Si (silicon), Nb interstitial, charge +2, spin 3/2, about Td symmetry, nucleus: Si with 4 Si at 2.35 to 2.44 Å and 1 Nb at 2.79 Å, 2.79 Å from the atom with the most spin, mean of 6 alike / DD-PBE0 on HSE06 geometries (remark: sensitive to the k-mesh; the isotropic part lacks core polarization) / Si-29 contact hyperfine constant: -1.02 MHz / anisotropic HF interaction constant b for ²⁹Si (defined by A∥ = a + 2b): -4.42 MHz
β-silicon nitride, complex of an O interstitial and a Si-site vacancy, charge +3, spin 1/2, about C1 symmetry, nucleus: Si with 4 N at 1.72 to 1.83 Å, 2.74 Å from the atom with the most spin / PBEsol on HSE06 geometries (remark: the isotropic part lacks core polarization) / Si-29 contact hyperfine constant: -21.7 MHz / anisotropic HF interaction constant b for ²⁹Si (defined by A∥ = a + 2b): -2.69 MHz
4H-silicon carbide, complex of a H interstitial and antisite Si on the C sublattice, 4H polytype, charge 0, spin 1/2, on the hexagonal site of C, about Cs symmetry, nucleus: Si with 3 C at 1.85 to 1.88 Å and 1 Si at 2.19 Å, 3.81 Å from the atom with the most spin / DD-PBE0 on HSE06 geometries (remark: this charge is never the stable one; the isotropic part lacks core polarization) / Si-29 contact hyperfine constant: -133 MHz / anisotropic HF interaction constant b for ²⁹Si (defined by A∥ = a + 2b): -22.7 MHz
quartz (silica) (P3221), B interstitial, charge +2, spin 1/2, about C1 symmetry, nucleus: Si with 4 O at 1.58 to 1.77 Å, 2.86 Å from the atom with the most spin / DD-PBE0 on HSE06 geometries (remark: this charge is never the stable one; the isotropic part lacks core polarization) / Si-29 contact hyperfine constant: -39.1 MHz / anisotropic HF interaction constant b for ²⁹Si (defined by A∥ = a + 2b): -2.53 MHz